formula	system	functional	remark	result
amorphous InGaZnO4 of low density (5.24 g/cm³)	Ga atom (bonded to 4 O at 1.83 to 1.86 Å), defect-free, quenched sample 3	r2SCAN with semicore states	such values missed their lab check; a learned potential made the glass	⁷¹Ga C_Q 10.9 MHz
ZnH⁻ formation through loss of neutral CF3 in DEA to gaseous ZnH(CF3)	-	r2SCAN-D4//ωB97X-D3(BJ)	not checked against measurements	thermochemical onset at 0 K 2.18 eV
Cl_O in the TiN(001)–m-ZrO2(010)–TiN(001) capacitor stack with 5.5 surplus O per nm²	N = 9.2×10¹³ cm⁻², 2.1 Å from the electrode's outermost plane at interface 1, site with 1 Ti and 2 Zr bonds	r²SCAN	one site in one model; only its sign was checked against measurements	ΔΦ_B,n (> 0 when the effective work function increases) -0.06 eV
interstitial O near the interfaces of HfO2 on an interfacial SiO2 layer on Si(001)	1.4 Å into the amorphous SiO2 from interface 1, the upper (001) face of Si against SiO2, bonded to 2 Si at charge 0	HISS	one site in one model; shallow levels aren't counted; the defect moves or rebonds away from this site	Fermi-level-independent charge state within the band gap of Si 0.00 e